First-principles data

According to r²SCAN, Cu17NiGe2 in Pmm2, #25 has a ΔEf of 0.01 eV per atom.
According to r²SCAN, Hf12CsN15 in P-31m, #162 has a bulk modulus K of 94 GPa.
According to r²SCAN+U, MoFe2O6 in P42/mnm, #136 has a shear modulus μ of 96 GPa and a Young modulus of 250 GPa.
At the r²SCAN+rVV10 level, Al3LiP2Te2 in P-4m2, #115 shows a shear modulus μ of 23 GPa and a Young modulus of 60 GPa.
At the r²SCAN level, Sn2Ni2CoS2 in C2/m, #12 shows a volumetric mass density of 7.02 g/cm³, an energy above the lowest-energy combination of other phases of 34 meV/atom, an atomization energy per atom of 4.13 eV per atom and a DOS at the Fermi level of 0.29 per eV per atom.
According to the study of a defect (r²SCAN+rVV10, against HSE06's band edges), P on S's site in BiW2S4Cl3 in P312 has a ΔEf of the defect at midgap under optimal growth conditions for its formation of 0.76 eV.
At the r²SCAN level, GaMn3C2 in P63/mmc, #194 shows a volumetric mass density of 6.82 g/cm³, an energy above the lowest-energy combination of other phases of 47 meV/atom, an atomization energy per atom of 4.71 eV per atom and a DOS at the Fermi level of 0.19 per eV per atom.
According to r²SCAN, In4Pt2Th5 in Pbam, #55 (remark: the magnetic order is undecided) has a total magnetic moment per atom of 0.04 μB per atom.
At the r²SCAN level, Ta6Ba7O21 in R-3m, #166 shows a shear modulus μ of 75 GPa and a Young modulus of 191 GPa.
According to r²SCAN, Y2O2(SO4) in C2/c has a self-trapping energy for holes of 0.82 eV and a depth of the hole polaron level of 2.24 eV.
At the r²SCAN level, Zn3RuH in Imma, #74 shows a total magnetic moment per atom of 0.00 μB per atom.
At the r²SCAN level, Ta2K4Se9 in P-1, #2 shows a total magnetic moment per atom of 0.00 μB per atom.
According to r²SCAN+D4, Bi2Ge3Te6 in C2/m, #12 has a volumetric mass density of 6.65 g/cm³ and an energy above the lowest-energy combination of other phases of 75 meV/atom. In the lab, Bi2Ge3Te6 (trigonal, R-3m) shows a density of 7.111 g/cm³ (calculated from lattice parameters).
At the r²SCAN level, Cr23C6-type Fe23B6 shows a bulk modulus K of 191 GPa.
At the r²SCAN level, Ta2LaCsO7 in Pmc21, #26 shows a Wulff-shape surface energy Σγ_hkl A_hkl/ΣA_hkl of 0.53 J/m2, a fraction of the Wulff shape covered by the predominant {hkl} family of 62 % and a crystal elongation from the Wulff construction of 1.
According to the study of a defect (r²SCAN+rVV10, against HSE06's band edges, with one trapped carrier's self-interaction removed), a Zn vacancy defect in ZnMg2O3 in C2/m, #12 has a ΔEf of the defect at midgap under optimal growth conditions for its formation of 0.83 eV.